low-density amorphous form of SiO2, one NH3 molecule, static geometry at the minimum-energy site of one simulation cell, centre 2.45 Å from the closest atom of the guest-free glass, closest contact N···Si = 2.00 Å / r²SCAN+rVV10 (remark: the glass is a bond-switching model) / 7th highest harmonic vibrational wavenumber of the guest in the rigid glass: 770 cm-1 / 8th highest harmonic vibrational wavenumber of the guest in the rigid glass: 750 cm-1 / 9th highest harmonic vibrational wavenumber of the guest in the rigid glass: 380 cm-1 / 10th highest harmonic vibrational wavenumber of the guest in the rigid glass: 220 cm-1 / 11th highest harmonic vibrational wavenumber of the guest in the rigid glass: 200 cm-1 / 12th highest harmonic vibrational wavenumber of the guest in the rigid glass: 170 cm-1
amorphous HfO2, one H2O molecule, at one cell's lowest site, centred 2.1 Å from the nearest atom of the undisturbed glass, closest contact H to O 1.33 Å, at rest / r²SCAN+rVV10 (remark: a learned potential made the glass; for the intact gas, which may also react with the glass) / 7th highest harmonic vibrational wavenumber of the guest in the rigid glass: 580 cm-1 / 8th highest harmonic vibrational wavenumber of the guest in the rigid glass: 310 cm-1 / 9th highest harmonic vibrational wavenumber of the guest in the rigid glass: 220 cm-1
Si4O5N2 with an amorphous structure, one Xe atom, at the saddle point of the bottleneck found in one amorphous cell, encircled by 8 Si, 3 N and 5 O atoms, centered 1.74 Å from the closest unperturbed network atom, Xe and O making the closest contact at 2.68 Å / r²SCAN+rVV10 (remark: a learned potential made the glass) / highest harmonic normal-mode frequency of the gas species with the glass network fixed: 170 cm-1 / 2nd highest harmonic normal-mode frequency of the gas species with the glass network fixed: 80 cm-1
organosilicate glass (SiCOH) with one methyl group to three Si (modelled as Si30C10O55H30), one CO molecule, at one cell's bottleneck, centred 1.78 Å from the nearest atom of the undisturbed glass, closest contact O to H 2.46 Å, at the transition state / r²SCAN+rVV10 (remark: the glass is a bond-switching model; the gas only turns or shifts at the saddle; the top is approximate, as no saddle converged) / highest harmonic normal-mode frequency of the gas species with the glass network fixed: 2180 cm-1 / 2nd highest harmonic normal-mode frequency of the gas species with the glass network fixed: 140 cm-1 / 3rd largest harmonic wavenumber of the guest species with the host immobilized: 120 cm-1 / 4th highest harmonic vibrational wavenumber of the guest in the rigid glass: 80 cm-1 / 5th highest harmonic vibrational wavenumber of the guest in the rigid glass: 60 cm-1
Al2SiO5 with an amorphous structure, one H2O molecule, single-cell bottleneck, center-to-nearest-atom distance 1.8 Å in the pristine glass, closest approach 1.56 Å between H and O, evaluated at the transition state / r²SCAN+rVV10 (remark: a learned potential made the glass; bonds of the glass change; for the intact gas, which may also react with the glass) / highest harmonic normal-mode frequency of the gas species with the glass network fixed: 3730 cm-1 / 2nd highest harmonic normal-mode frequency of the gas species with the glass network fixed: 3370 cm-1 / 3rd largest harmonic wavenumber of the guest species with the host immobilized: 1660 cm-1 / 4th highest harmonic vibrational wavenumber of the guest in the rigid glass: 710 cm-1 / 5th highest harmonic vibrational wavenumber of the guest in the rigid glass: 610 cm-1 / 6th highest harmonic vibrational wavenumber of the guest in the rigid glass: 480 cm-1
hydrogenated amorphous silicon carbonitride (a-SiCN:H, 21 at.% H, Si46N32C26H28 cell), one CH4 molecule, most stable site in a single supercell, center 2.3 Å from the nearest unperturbed host atom, shortest guest–host distance d(H–H) = 1.98 Å, static / r²SCAN+rVV10 (remark: the glass is a bond-switching model; for the intact gas, which may also react with the glass) / 7th highest harmonic vibrational wavenumber of the guest in the rigid glass: 1330 cm-1 / 8th highest harmonic vibrational wavenumber of the guest in the rigid glass: 1310 cm-1 / 9th highest harmonic vibrational wavenumber of the guest in the rigid glass: 1290 cm-1 / 10th highest harmonic vibrational wavenumber of the guest in the rigid glass: 350 cm-1 / 11th highest harmonic vibrational wavenumber of the guest in the rigid glass: 330 cm-1 / 12th highest harmonic vibrational wavenumber of the guest in the rigid glass: 240 cm-1
borophosphosilicate glass with three B and two P to 14 Si (modelled as Si28B6P4O75), one H2 molecule, at one cell's bottleneck, in a ring of 7 Si, 1 B, 3 P and 11 O atoms, centred 2.42 Å from the nearest atom of the undisturbed glass, closest contact H to O 2.25 Å, at the transition state / r²SCAN+rVV10 (remark: the glass is a bond-switching model) / highest harmonic normal-mode frequency of the gas species with the glass network fixed: 4380 cm-1 / 2nd highest harmonic normal-mode frequency of the gas species with the glass network fixed: 580 cm-1 / 3rd largest harmonic wavenumber of the guest species with the host immobilized: 570 cm-1 / 4th highest harmonic vibrational wavenumber of the guest in the rigid glass: 410 cm-1 / 5th highest harmonic vibrational wavenumber of the guest in the rigid glass: 370 cm-1
amorphous porous organosilicate (SiCOH) with a 2:3 molar ratio of methyl groups to silicon (Si27C18O45H54 structural model), one CO2 molecule, single-cell bottleneck, center-to-nearest-atom distance 2.39 Å in the pristine glass, closest approach 2.54 Å between O and H, evaluated at the transition state / r²SCAN+rVV10 (remark: the glass is a bond-switching model; the gas only turns or shifts at the saddle; a lower path may be missing; the top is approximate, as no saddle converged) / highest harmonic normal-mode frequency of the gas species with the glass network fixed: 2410 cm-1 / 2nd highest harmonic normal-mode frequency of the gas species with the glass network fixed: 1350 cm-1 / 3rd largest harmonic wavenumber of the guest species with the host immobilized: 650 cm-1 / 4th highest harmonic vibrational wavenumber of the guest in the rigid glass: 640 cm-1 / 5th highest harmonic vibrational wavenumber of the guest in the rigid glass: 80 cm-1 / 6th highest harmonic vibrational wavenumber of the guest in the rigid glass: 60 cm-1
HfSiO4 with an amorphous structure, one Kr atom, static geometry at the minimum-energy site of one simulation cell, centre 2.97 Å from the closest atom of the guest-free glass, closest contact Kr···O = 3.08 Å / r²SCAN+rVV10 (remark: a learned potential made the glass) / highest harmonic normal-mode frequency of the gas species with the glass network fixed: 80 cm-1 / 2nd highest harmonic normal-mode frequency of the gas species with the glass network fixed: 80 cm-1 / 3rd largest harmonic wavenumber of the guest species with the host immobilized: 40 cm-1
organosilicate glass (SiCOH) with 25% of the bridging O atoms replaced by CH2 (Si32C16O48H32 supercell), one Ar atom, single-cell bottleneck, center-to-nearest-atom distance 1.65 Å in the pristine glass, closest approach 2.33 Å between Ar and H, evaluated at the transition state / r²SCAN+rVV10 (remark: the glass is a bond-switching model) / highest harmonic normal-mode frequency of the gas species with the glass network fixed: 180 cm-1 / 2nd highest harmonic normal-mode frequency of the gas species with the glass network fixed: 90 cm-1
non-crystalline silicon oxycarbide containing 9 atom % C but no H (simulation cell Si42C10O64), one N2 molecule, static geometry at the minimum-energy site of one simulation cell, centre 3.27 Å from the closest atom of the guest-free glass, closest contact N···O = 3.07 Å / r²SCAN+rVV10 (remark: the glass is a bond-switching model; for the intact gas, which may also react with the glass) / highest harmonic normal-mode frequency of the gas species with the glass network fixed: 2490 cm-1 / 2nd highest harmonic normal-mode frequency of the gas species with the glass network fixed: 120 cm-1 / 3rd largest harmonic wavenumber of the guest species with the host immobilized: 60 cm-1 / 4th highest harmonic vibrational wavenumber of the guest in the rigid glass: 40 cm-1 / 5th highest harmonic vibrational wavenumber of the guest in the rigid glass: 40 cm-1
amorphous SiOCN with 11% H (modelled as Si40O40N18C10H14), one CO2 molecule, at one cell's lowest site, centred 2.85 Å from the nearest atom of the undisturbed glass, closest contact O to H 2.18 Å, at rest / r²SCAN+rVV10 (remark: the glass is a bond-switching model; for the intact gas, which may also react with the glass) / highest harmonic normal-mode frequency of the gas species with the glass network fixed: 2410 cm-1 / 2nd highest harmonic normal-mode frequency of the gas species with the glass network fixed: 1360 cm-1 / 3rd largest harmonic wavenumber of the guest species with the host immobilized: 630 cm-1 / 4th highest harmonic vibrational wavenumber of the guest in the rigid glass: 620 cm-1 / 5th highest harmonic vibrational wavenumber of the guest in the rigid glass: 150 cm-1 / 6th highest harmonic vibrational wavenumber of the guest in the rigid glass: 110 cm-1
threefold-coordinated (sp²) amorphous BN, one Kr atom, saddle-point configuration in one cell's bottleneck window, ringed by 7 B and 7 N, centered 1.55 Å from the nearest glass atom before guest insertion, minimum Kr–B separation 2.43 Å / r²SCAN+rVV10 (remark: the glass is a bond-switching model; bonds of the glass change) / highest harmonic normal-mode frequency of the gas species with the glass network fixed: 260 cm-1 / 2nd highest harmonic normal-mode frequency of the gas species with the glass network fixed: 170 cm-1
P-doped amorphous SiO2 (PSG) with eight Si atoms for every P atom (simulation cell Si32P4O74), one CO2 molecule, at the saddle point of the bottleneck found in one amorphous cell, encircled by 7 Si, 1 P and 8 O atoms, centered 2.04 Å from the closest unperturbed network atom, C and O making the closest contact at 2.48 Å / r²SCAN+rVV10 (remark: the glass is a bond-switching model) / highest harmonic normal-mode frequency of the gas species with the glass network fixed: 2420 cm-1 / 2nd highest harmonic normal-mode frequency of the gas species with the glass network fixed: 1350 cm-1 / 3rd largest harmonic wavenumber of the guest species with the host immobilized: 640 cm-1 / 4th highest harmonic vibrational wavenumber of the guest in the rigid glass: 630 cm-1 / 5th highest harmonic vibrational wavenumber of the guest in the rigid glass: 310 cm-1 / 6th highest harmonic vibrational wavenumber of the guest in the rigid glass: 220 cm-1
organosilicate glass (SiCOH) with one methyl group to each Si (modelled as Si22C22O33H66), one N2 molecule, at one cell's lowest site, centred 1.13 Å from the nearest atom of the undisturbed glass, closest contact N to H 2.70 Å, at rest / r²SCAN+rVV10 (remark: the glass is a bond-switching model) / highest harmonic normal-mode frequency of the gas species with the glass network fixed: 2500 cm-1 / 2nd highest harmonic normal-mode frequency of the gas species with the glass network fixed: 120 cm-1 / 3rd largest harmonic wavenumber of the guest species with the host immobilized: 100 cm-1 / 4th highest harmonic vibrational wavenumber of the guest in the rigid glass: 90 cm-1 / 5th highest harmonic vibrational wavenumber of the guest in the rigid glass: 70 cm-1 / 6th highest harmonic vibrational wavenumber of the guest in the rigid glass: 60 cm-1
ZrO2 with an amorphous structure, one N2 molecule, guest at the saddle point in one glass model's migration bottleneck, inside a ring with 4 Zr and 4 O members, centred 1.52 Å from the nearest atom before gas insertion, tightest contact N to O 2.05 Å / r²SCAN+rVV10 (remark: a learned potential made the glass; for the intact gas, which may also react with the glass; a lower path may be missing) / highest harmonic normal-mode frequency of the gas species with the glass network fixed: 2200 cm-1 / 2nd highest harmonic normal-mode frequency of the gas species with the glass network fixed: 490 cm-1 / 3rd largest harmonic wavenumber of the guest species with the host immobilized: 450 cm-1 / 4th highest harmonic vibrational wavenumber of the guest in the rigid glass: 440 cm-1 / 5th highest harmonic vibrational wavenumber of the guest in the rigid glass: 310 cm-1
hydrogenated amorphous SiC with 42 atomic percent hydrogen (simulated as Si40C44H60), one Xe atom, transition-state geometry, bottleneck of one supercell, Si10C10 ring, centered 1.31 Å from the nearest atom of the pristine host, shortest guest–host distance 2.27 Å for Xe···H / r²SCAN+rVV10 (remark: the glass is a bond-switching model) / highest harmonic normal-mode frequency of the gas species with the glass network fixed: 160 cm-1 / 2nd highest harmonic normal-mode frequency of the gas species with the glass network fixed: 100 cm-1
hydrogenated amorphous silicon carbonitride (SiCN:H) with 39% H (modelled as Si36N22C28H54), one HCl molecule, at one cell's bottleneck, in a ring of 13 Si, 10 C and 3 N atoms, centred 1.73 Å from the nearest atom of the undisturbed glass, closest contact H to H 1.98 Å, at the transition state / r²SCAN+rVV10 (remark: the glass is a bond-switching model; for the intact gas, which may also react with the glass) / highest harmonic normal-mode frequency of the gas species with the glass network fixed: 2810 cm-1 / 2nd highest harmonic normal-mode frequency of the gas species with the glass network fixed: 450 cm-1 / 3rd largest harmonic wavenumber of the guest species with the host immobilized: 310 cm-1 / 4th highest harmonic vibrational wavenumber of the guest in the rigid glass: 200 cm-1 / 5th highest harmonic vibrational wavenumber of the guest in the rigid glass: 150 cm-1